## benzotriazole adsorbed on α-quartz SiO2(0001) with 9.7 geminal silanols per nm², not dissociated, surface concentration 0.70E14 cm-2
r2SCAN+rVV10 results
shortest H-bond distance r(H···N), surface O-H donor: 1.79 angstrom
maximum change in N–N bond length upon adsorption: -0.021 angstrom